First-principles data

Crystal  Space group  Case  Functional  Remark  G_bal/G_bal,clean along the same crystal direction
TiSi2  Fddd  free-standing (001) slab, 1.07 nm thick,, with a the shortest axis and c the longest, 5 atomic layers, with 5.1 N atoms/nm² adsorbed in an ordered layer on the top face, 300 K, current along [100]  r2SCAN meta-GGA  not checked against measurements; for the clean film: magnetic here, unlike the bulk, perhaps spuriously; for the clean film: functionals differ widely on its moments  0.965
AlNi  Pm-3m  free-standing (100) slab, 0.72 nm thick,, 5 atomic layers, both faces Al-terminated, with 6.1 O atoms/nm² adsorbed in an ordered layer on the top face, 300 K, current along [011]  PBEsol on rescaled r2SCAN geometries  not checked against measurements; for the clean film: a slightly lower magnetic state may exist  0.727